{"formula": "CdZn₄S₃Te₂", "sg": "R3m", "case": "under biaxial strain of +1.5% in the (112̄0) plane, other dimensions fixed", "xc": "HISS", "calculated smallest direct gap [eV]": 1.532, "energy relative to the unstrained cell [meV/atom]": 4.907, "mean in-plane stress, positive in tension [GPa]": 2.103}